First-principles data

According to PBE+U, Cs3B2V3O12 (space group P-62m) has an a of 8.781 Å and a unit-cell edge length c of 3.856 Å. According to MACE-MPA-0 (machine-learned potential), SnGeSi2O8 (space group Cmmm) has a shear modulus (VRH average) of 142.4 GPa, an E_VRH of 354.5 GPa, a ν_VRH of 0.245, a longitudinal sound velocity vl (polycrystalline) of 8.794 km s⁻¹, a S-wave velocity of the polycrystalline material of 5.113 km s⁻¹ and a Debye temperature from elastic constants of 796.3 K. At the PBE0@PBE level, a sheet of Bi3SbSe6 (+2% uniaxial strain in its plane, at right angles to a shortest lattice vector) (remark: doubtful) shows an E_vac − E_CBM of 4.68 eV. According to LDA (VWN), ordered W0.25Mo0.75N (space group P2/m) (remark: doubtful: the cells may differ in a second way, such as a distortion that only some of them made, so their differences needn't come from the stated change) has an electronic DOS in a window of about ±0.4 eV centered on the Fermi energy of 0.474 states/eV per atom. At the PBE+D3(BJ) level, Sn3ZnO4 (space group Pmm2) (+3% biaxial strain in the (001) plane) shows an a of 3.927 Å, a cell length b of 8.000 Å, a unit-cell edge length c of 4.585 Å, a calculated density of 5.598 g/cm^3, a ⟨dNN⟩ of 2.144 Å and a shortest center-to-vertex distance in the O coordination polyhedron of 2.029 Å. According to EAM (force field), Ti2Ni2Cu2Al9 (space group P3m1) ([0001], [11-20] shear strain component = +1.12%) has a strain energy of 0.059 meV/atom and a σ_shear of 0.100 GPa. According to r²SCAN, Hf2TiVO8 (space group Cm) (remark: doubtful) has an electron band mass of 2.26 m0. According to MACE-MPA-0 (machine-learned potential), RuNiGe4 (space group R-3m) has a lowest q = 0 optical phonon frequency ν_opt (minus sign if imaginary) of 54.54 1/cm. At the LDA level, Ge2SSe (space group P21/m) (+1.5% uniaxial strain along [010], other dimensions held) shows a hole effective mass (harmonic mean over directions) of 0.377 m0, a strain energy of 1.288 meV/atom and a uniaxial stress (tension positive) of 1.650 GPa. At the revPBE level, ordered W0.5Mo0.5N (space group P3m1) (biaxially strained by -1% in the (10-10) plane) shows an electronic DOS in a window of about ±0.2 eV centered on the Fermi energy of 0.688 states/eV per atom, an average Fermi velocity of 3.398 10⁵ m/s, a strain energy of 3.185 meV/atom and an average in-plane stress (σxx + σyy)/2 (tensile > 0) of -3.829 GPa. Experiment gives WO3 (P21/c) a formation enthalpy of -200 kcal/mol, or -2.17 eV/atom. According to PBEsol, monoclinic WO3 (space group P2_1/c) (remark: doubtful: it includes the strain energy of another functional's geometry) has an enthalpy of formation of -2.18 eV atom⁻¹. According to PBE, BaSrTi2O6 (space group P4/mmm) (-1.2% biaxial strain in the (100) plane) has a unit-cell edge length c of 7.877 Å, a calculated density of 5.542 g/cm^3, a ⟨dNN⟩ of 2.131 Å, a shortest center-to-vertex distance in the Ti coordination polyhedron of 1.930 Å, a longest Ti–X distance (X = first-shell neighbor) of 2.012 Å and an out-of-plane strain normal to (100) of 0.868 %.